DFT results

Cd2CuInS4 [I-4] was studied in r2SCAN, where its net moment equals 0.0 μB per atom.
Within RPBE, the AgCuSnTe4Zn(112) surface [I-4] (remark: relaxed again to a volume 9% larger than its try's) is found to have an adsorption energy of H by RPBE of -0.31 eV.
Within HSE06, AgAsIn2Te2 [I-4m2] is found to have a calculated band gap of 0.5 eV.
Within r2SCAN, Bi2O6Tl [P-31m] is found to have an energy of formation of -0.8 eV per atom.
La2AlS [Cmcm] was studied in r2SCAN, where its bulk modulus equals 56 GPa.
Within r²SCAN+rVV10, Ge6InSe8 [R-3] is found to have a barrier to sliding of 8.66 meV/Å² and a barrier to sliding, at the harder gap if there are two of 8.66 meV/Å².
inverse spinel Mg2O4Sn [Imma] was studied in HSE06, where its calculated least direct gap equals 4.48 eV.
Co2O14P4Si [C2/c] was studied in r²SCAN+U, where its bulk modulus equals 73 GPa.
cubic Ag3O4P was studied in HSE06, where its calculated least direct gap equals 1.92 eV.
the Ni7Ta3(11-1) surface [P-1] (nonmagnetic calculation) was studied in r2SCAN, where its surface energy equals 2.8 J/m².
Within r2SCAN, Va_Pt⁰ in Li3Pt [Fm-3m] (in the platinum-rich limit) is found to have a defect formation energy of 1.5 eV.
Within r²SCAN+rVV10, the (132) surface of CsHgSbSe3 [Cmc21] (remark: perhaps lowered by a distortion) is found to have a surface energy of 0.3 J/m².